Calculated properties

* amorphous SiO2 with 4.1 OH/nm², reaction O-H* + MoOCl4 → O-MoOCl3* + HCl at a full inhibitor layer of trimethoxy(propyl)silane (bound by Si(nPr)(OMe)3 + H* → SiC5H13O2* + CH4O; 2.8 per nm²), less one molecule per cell,, 1.45 nm² cell, gas at 10 Pa: transition-state theory on optB88-vdW//r²SCAN+rVV10 (remark: not checked against measurements; one patch of a glass that a learned potential made; the slab has a lower form; with estimated vibrations) log₁₀ of the net reaction rate per surface site (s⁻¹) at 250 °C, side reactions ignored 2.7, log₁₀ of the net reaction rate per surface site (s⁻¹) at 400 °C, side reactions ignored 1.9, log₁₀ of the net reaction rate per surface site (s⁻¹) at 550 °C, side reactions ignored 1.5